Calculated properties

We ran a mean-field microkinetic model on optB88-vdW//rev-vdW-DF2 (worse than guessing on published processes) on the WO2Cl2/CH3CH2OH thermal ALD process for W on W(110) (doses: 10 Pa for 2 s then 100 Pa for 10 s, with 5 s purges) (remark: this model missed its lab check; saturation is unsure, as dense layers rebuild the surface; no growth of W; that may be false, as this functional puts deposition too far uphill) and found that its net growth per cycle (GPC) of W at 100 °C is 0.00 atoms/nm², its net growth per cycle (GPC) of W at 200 °C is 0.00 atoms/nm², its net growth per cycle (GPC) of W at 300 °C is 0.00 atoms/nm² and its net growth per cycle (GPC) of W at 400 °C is 0.00 atoms/nm².